Simulation summary

SrAl2ZrO6 in R32, at 4 GPa; HSE06@PBE; calculated direct gap Eg,dir: 5.580 eV
InGaS2, sheet, -0.5% biaxial strain in its plane; HSE06; calculated direct gap Eg,dir: 3.315 eV
VRuB in Pmma; GGA-PBE; unit-cell edge length a: 10.60 Å; lattice parameter b: 2.954 Å; unit cell dimension c: 6.218 Å
trigonal GaAlNP in P3m1, +2.4% [11-20] uniaxial strain, lateral dimensions fixed; LDA; lowest zone-center optical phonon frequency (negative if imaginary): 111.6 cm-1
In5AlP4As2 in P3m1, -2% biaxial strain in the (0001) plane; SCAN; calculated direct gap Eg,dir: 0.762 eV
Hf3ZrSe8, ultrathin sheet, biaxial in-plane strain ε = +0.75%; WC; valence band maximum below the vacuum level: 5.6 eV
orthorhombic TaIrV in Pnma; GGA-PBEsol; ρ_calc: 15.28 g/cm³; average nearest-neighbor distance: 2.498 Å; unit-cell edge length a: 6.518 Å; lattice parameter b: 3.864 Å; unit cell dimension c: 7.322 Å; mean distance between the vanadium site and the 9 closest atoms: 2.615 Å
wurtzite MgS in P63mc, -0.8% biaxial strain in the (0001) plane; PET-OMat-S (machine-learned potential); strain energy: 0.734 meV per atom; ⟨σ∥⟩ (tension positive): -0.668 GPa